Q: What does DFT-r2SCAN give for PtMo5Ta6 (Immm)?
A: The magnetization M is 0.00 Bohr magnetons per atom.

Q: What does DFT-r2SCAN give for Sc3LuO6 (R3)?
A: The magnetization M is 0.00 Bohr magnetons per atom.

Q: What does DFT-r2SCAN give for PdRu (P4/nmm)?
A: The magnetization M is 0.00 Bohr magnetons per atom.

Task: estimate the DFT-r2SCAN result for IrSrO3 (P6_322) (remark: the magnetic order is undecided).
Answer: magnetization M 0.00 Bohr magnetons per atom

Q: What does r²SCAN+rVV10 give for Ga24Th10RbCs4 (Pmm2)?
A: The magnetization M is 0.00 Bohr magnetons per atom.

Q: What does HSE06+D3 give for SnCaS2 (P2_1/m)?
A: The magnetization M is 0.00 Bohr magnetons per atom.

Q: What does DFT-r2SCAN give for K8Ba8PaNb7S32 (Pm)?
A: The magnetization M is 0.00 Bohr magnetons per atom.

Q: What does r²SCAN+rVV10 give for Ag6BiO8(CO3) (Cc)?
A: The magnetization M is 0.02 Bohr magnetons per atom.

Task: estimate the DFT-r2SCAN result for Rh2NiTi (P4_2/mmc).
Answer: magnetization M 0.00 Bohr magnetons per atom

Q: What does r²SCAN+rVV10 give for AcCu3 (Pnma)?
A: The magnetization M is 0.00 Bohr magnetons per atom.

Q: What does r²SCAN+rVV10 give for GdIn6GaSe20 (P1) (remark: the magnetic order is undecided)?
A: The magnetization M is 0.25 Bohr magnetons per atom.

Q: What does DFT-r2SCAN give for Al2IrSc (Cmcm)?
A: The magnetization M is 0.00 Bohr magnetons per atom.

Task: estimate the DFT-r2SCAN result for Hf2N2Te (P4_2/nmc).
Answer: magnetization M 0.00 Bohr magnetons per atom

Task: estimate the DFT-r2SCAN result for AlLa4Te3 (Pm-3m).
Answer: magnetization M 0.00 Bohr magnetons per atom

Q: What does r²SCAN+rVV10 give for Li2HgSn2F12 (R-3)?
A: The magnetization M is 0.00 Bohr magnetons per atom.

Task: estimate the r²SCAN+rVV10 result for Mo2Ta7InN10 (P-6m2).
Answer: magnetization M 0.00 Bohr magnetons per atom